crystal & symmetry & system & functional & remark & result \\
\hline
(101)-oriented alpha-cristobalite SiO$_2$ with 4.9 Q3 Si-OH surface sites per nm² & - & gain peak (mostly the antisymmetric C-H stretch of CH3 bonded to Si; the higher in wavenumber of 2 such) in the infrared difference spectrum (after less before, reacting groups only, field normal to the surface, 20 cm-1 line width) of the step O-H* + SiMe3Cl → O-SiMe2Cl* + CH4, 1.6 nm² surface cell & r²SCAN+rVV10 & such values missed their lab check in r2SCAN+rVV10; the product may have lower forms & harmonic frequency 3120 cm⁻¹ \\
diamond cubic elemental silicon & No. 227 & C-H pair ($\mathrm{C_{i}}$–$\mathrm{H_{i}}$), charge +1, Cs symmetry, local vibrational mode: the 2nd highest of 7, a bend or wag of H across its bond to C & RPBE at r²SCAN's lattice & - & harmonic frequency calculated in the 64-atom host supercell with one k-point 1040 cm⁻¹ \\